First-principles data

PET-MAD-S 1.6 (machine-learned potential) gives a Pt atom occupying a Pd lattice site (next to 2 Cu, 2 In and 8 Pd) in InCuPd6 (P4/mmm) (1 of 24 replaced) a substitution energy of -0.08 eV. HSE06 predicts that La2CoNiO6 (R-3) has a net magnetic moment of 0.30 μB per atom. PET-OMat-S (machine-learned potential) predicts that a Ti atom occupying a Nb lattice site in β-niobium hemicarbide (P-31m) (1 of 18 replaced) has a substitution energy of -0.36 eV. r²SCAN predicts that Pd3NiSr4Se8 (C2/m) has a formation energy of -1.27 eV per atom. r²SCAN predicts that a (100) slab of Ti2HfO (Cmmm) (6.9 Å slab) has a work function of 4.02 eV. Hartree-Fock predicts that a Mo atom occupying an Al lattice site in CaTi2O4-type magnesium aluminium oxide (1 of 12 replaced) has a net spin moment of the cell of 3 μB and a largest spin moment on one atom of 2.043 μB. HSE06 predicts that Ag substituting for Cu in Ca2LaCu (P4mm) (1 in 8) has a substitution energy of -0.31 eV. HSE06 predicts that a (111) slab of ReRb2I6 (Fm-3m) (6.5 Å slab) (remark: not the ground state) has a net magnetic moment of 0.33 μB per atom. r2SCAN+rVV10 gives a (100) slab of Au2InSb (Pmmn) (6.6 Å slab) a work function of 4.67 eV. HSE06+D3(BJ) gives an Al atom occupying a Ta lattice site in 2Ha-tantalum(IV) selenide (1 of 8 replaced) (remark: doubtful: the cells may differ in a second way, such as a distortion that only some of them made, so their differences needn't come from the stated change) a density of states within about 0.4 eV of the Fermi level of 0.307 states/eV per atom. r2SCAN+rVV10 predicts that wolframite-type InVO4 (P2/c) has a calculated widest gap near the Fermi level of 2.057 eV and a calculated gap between filled and empty levels of 2.057 eV. HSE06 gives Ge4Sn4SeSTe6 (I4mm) (remark: doubtful: it includes the strain energy of another functional's geometry) an energy of mixing from Ge2Sn2STe3 and Ge2Sn2SeTe3 in the P4mm structure of 0.589 meV/atom. r²SCAN predicts that a Li atom occupying a Cu lattice site in CuCo4Ta (F-43m) (1 of 4 replaced) has a substitution energy of 0.08 eV. PBEsol predicts that ZnCs3H5 (I4/mcm) has a calculated widest gap near the Fermi level of 2.430 eV and a calculated gap between filled and empty levels of 2.430 eV. HSE06 predicts that a (001) slab of Ga2InPd8 (Immm) (18.2 Å slab) has a density of states within about 0.2 eV of the Fermi level of 0.274 states/eV per atom. HSE06 predicts that a neutral Zr-on-Ti antisite (site 2 of 3) in ordered Zr0.625Ti0.375N (P2/m) (32-atom host supercell) has a density of states within about 0.4 eV of the Fermi level of 0.303 states/eV per atom.